## CaCu₂Be₃ (P6/mmm)
GGA-PBEsol results
calculated band gap: 0.00 eV

## Zn₂Ga₂S₅ (P4̄), P dopant on a S site (P_S)
the study of a defect (r2SCAN+rVV10, against HSE06's band edges, with one trapped carrier's self-interaction removed) results
defect's formation energy in mid-gap, under the growth that favours it: -0.04 eV

## ScCu2GeSi (P4/mmm)
r²SCAN results
energy of formation: -0.47 eV per atom

## Cs₂PdBr₄ (I4/mmm), (213) face
r2SCAN+rVV10 results
surface energy: 0.17 J/m²

## Ir₅Ga (P6₃/mcm), (112̄0) face
r²SCAN results
work function: 5.26 eV

## La₃Cu₄Pb₄ (Immm)
r²SCAN results
net moment: 0.00 μB per atom

## LaPdGe₃ (I4mm)
r²SCAN results
calculated band gap: 0.00 eV

## Sr₂Mo₂Ni₁₂Ga₃ (R3m), (101̄1) face, no spin
r²SCAN results
surface energy: 1.32 J/m²

## GaSb, doped with 10^20.04 cm⁻³ Be, grown at 700 °C with anion share 1
HSE (33% exact exchange) defect energies in mass action results
remark: in holes, at the solubility limit
log10 of the doping limit per cm³: 20.12

## La3InC (Pm-3m)
GGA-PBE results
net moment: 0.00 μB per atom

## ScPtIn (P6̄2m)
r²SCAN results
density: 10.10 g/cm³
energy above competing phases: -27 meV/atom
cohesive energy: 5.05 eV/atom
states at Fermi level: 0.75 per eV per atom

## YOs₂ (Fd3̄m)
GGA-PBE results
net moment: 0.00 μB per atom

## Mo(100)|CaO|MnO|MnO at +0.6% strain
VASP (PBE+U) results
work function: 2.62 eV
ordering energy: 37.8 meV
film's stress: -5.04 N/m
work of separation: 1.71 J/m²

## KPmF4 (P4/mmm)
r²SCAN results
energy of formation: -4.00 eV per atom

## K₄SiO₄ (C2/c), F dopant on an O site (F_O)
the study of a defect in HSE06 (on r2SCAN's structures) results
donor level below the conduction-band bottom, by HSE06: 0.50 eV
defect's acceptor level by HSE06, above the valence-band top: 4.09 eV
defect's deepest level by HSE06, from the nearer band edge: 0.50 eV

## Ca₄SiP₄ (P4̄3n)
r²SCAN results
energy of formation: -1.23 eV per atom